Simulation summary

formula & symmetry & system & theory & remark & result \\
\hline
Zn$_{17}$La$_{2}$ & #166 & (01$\bar{1}$2) surface, terminated by half a layer of Zn, with La beneath & DFT (r2SCAN) & - & work function 3.80 eV \\
M-yttrium orthoniobate & - & paired Nb-on-Y and Y-on-Nb antisites, charge: 0 & DFT (r2SCAN) & - & energy to exchange two nearby atoms 2.60 eV \\
Y3Au3Bi4 & I-43d & Au on Y's site, in the growth that favours it most & r2SCAN+rVV10 with HSE06 band edges & further charges may be stable & formation energy with Fermi level in mid gap 1.68 eV \\
cubic strontium hafnium oxide & - & (210) surface, terminated by half a layer of SrO, with HfO$_{2}$ beneath, from the bulk band edges & hybrid DFT (HSE06) & - & electron affinity 0.04 eV \\
ScNi2Si2 & I4/mmm & (101) surface, ending in half a plane of Sc over Ni & DFT (r2SCAN) & - & surface energy 1.98 J/m2 \\
BAs (boron monoarsenide) & - & Si$_{i}$ diffusion, zinc-blende, charge state +2 & hybrid DFT (HSE06) & In r2SCAN a form with the displaced host atom further from the guest, or the host further rearranged, lies up to 0.8 eV below the lowest compact form; this method missed its lab check & migration barrier (in all three dimensions) 1.57 eV \\
Ti4GeN2 & Cmcm & neutral N vacancy, N-rich & DFT (r2SCAN) & - & unrelaxed formation energy 4.42 eV; change of net moment 0.0 μB \\
Li$_{2}$C$_{2}$N$_{8}$·2H$_{2}$O & #2 & - & r2SCAN+rVV10 & - & layer thickness between outermost nuclei 6.93 Å; layer spacing in the crystal 7.34 Å; shortest contact between layers 1.76 Å \\
Zr6GaC4 & Cmcm & (010) surface, ending in 2 Zr over Ga & DFT (r2SCAN) & - & tensile surface stress averaged over directions -0.1 N/m \\
HfTaC2 & P4/mmm & (001) surface, ending in TaC over HfC & DFT (r2SCAN) & - & work function 3.56 eV \\
Ir$_{4}$Ge$_{5}$ & #116 & (100) surface, terminated by half a layer of Ge, with Ge and Ge beneath & DFT (r2SCAN) & - & work function 4.88 eV \\
AuLaOSe & #67 & (111) surface, terminated by half a layer of Au, with La beneath, from the bulk band edges & hybrid DFT (HSE06) & - & ionization potential 3.65 eV \\
ilmenite-type TiSnO3 & R-3 & - & r2SCAN+rVV10 & - & formation energy -2.59 eV/atom \\
C$_{3}$H$_{12}$Li$_{2}$N$_{6}$O$_{7}$S & #15 & (100) surface, H-terminated, with O beneath, from the bulk band edges & r2SCAN+rVV10 & - & ionization potential 6.56 eV \\
cuprite dicopper oxide & - & missing oxygen atom (v$_{O}$), growth conditions most conducive to defect formation & r2SCAN with HSE06 band edges & further charges may be stable & formation energy with Fermi level in mid gap 0.54 eV \\
zinc-blende gallium(III) phosphide & #216 & pair made of gallium-site zinc and phosphorus-site oxygen (Zn$_{Ga}$–O$_{P}$) & DFT (r2SCAN) & - & lowest energy found relative to the nearest pair (charge 0, 4.52 Å apart) 0.56 eV \\